Calculated properties

When P4/nmm CaHBr(001) on F-43m InP(100) is calculated with r2SCAN+rVV10 with HSE06 band edges, the valence offset (film less substrate) is -2.49 eV and the conduction offset (film less substrate) is 1.28 eV.
We ran r2SCAN+rVV10 with HSE06 band edges on P-3m1 MgBe2N2(0001) on P-3m1 PtS2(0001) and found that its valence offset (film less substrate) is -0.112 eV and its conduction offset (film less substrate) is 4.11 eV.
We ran r2SCAN+rVV10 with HSE06 band edges on orthorhombic dicalcium silicide (100) on a titanium dioxide (100) [P42/mnm] substrate and found that its valence offset (film less substrate) is 3.39 eV and its conduction offset (film less substrate) is 0.693 eV.
We ran r2SCAN+rVV10 with HSE06 band edges on rhombohedral RbHoS2(10-14) on a cubic rubidium selenide (110) substrate (remark: 4f levels left out) and found that its valence offset (film less substrate) is -0.411 eV and its conduction offset (film less substrate) is 0.113 eV.
When hexagonal gallium nitride (10-10) on an orthorhombic distrontium silicide (100) substrate is calculated with r2SCAN+rVV10 with HSE06 band edges, the valence offset (film less substrate) is -2.37 eV and the conduction offset (film less substrate) is 0.0424 eV.
We ran r2SCAN+rVV10 with HSE06 band edges on post-perovskite CaPtO3(010) on a rhombohedral RbTbSe2(0001) substrate (remark: 4f levels left out) and found that its valence offset (film less substrate) is 0.388 eV and its conduction offset (film less substrate) is 0.958 eV.
When tetragonal tribarium silicate (110) on an orthorhombic tantalum(V) nitride (001) substrate, coincidence cell 2 is calculated with r2SCAN+rVV10 with HSE06 band edges, the valence offset (film less substrate) is -0.151 eV and the conduction offset (film less substrate) is 2.55 eV.
We ran r2SCAN+rVV10 with HSE06 band edges on indium monoselenide (0001) [P63/mmc] on a trigonal lanthanum oxide (0001) substrate and found that its valence offset (film less substrate) is 0.548 eV and its conduction offset (film less substrate) is -3.60 eV.
When orthorhombic AlGaN2(100) [wurtzite (11-20)] on a tetragonal Ca3BN3(110) substrate is calculated with r2SCAN+rVV10 with HSE06 band edges, the valence offset (film less substrate) is -0.846 eV and the conduction offset (film less substrate) is 2.25 eV.
When cubic gallium phosphide (110) on a rhombohedral Y6WO12(10-11) substrate, coincidence cell 2 is calculated with r2SCAN+rVV10 with HSE06 band edges, the valence offset (film less substrate) is 2.62 eV and the conduction offset (film less substrate) is 0.416 eV.
We ran r2SCAN+rVV10 with HSE06 band edges on cubic cadmium sulfide (111)A on a hexagonal SrIn2P2(0001) substrate, coincidence cell 2 and found that its valence offset (film less substrate) is -1.44 eV and its conduction offset (film less substrate) is -0.335 eV.
When R-3m TlBiS2(0001) on F-43m InP(111)A, fit 2 is calculated with r2SCAN+rVV10 with HSE06 band edges, the valence offset (film less substrate) is -0.0428 eV and the conduction offset (film less substrate) is -1.03 eV.